Computed values

At the optB86b-vdW level, Bi1 Te1 (P6$_{3}$/mmc) (remark: doubtful: it includes the strain energy of another functional's geometry) shows an energy relative to the rock-salt phase of 48.01 meV atom⁻¹.
According to PET-OMat-S (machine-learned potential), wurtzite HgSe (P63mc) has an energy relative to the rock-salt phase of -149.8 meV atom⁻¹.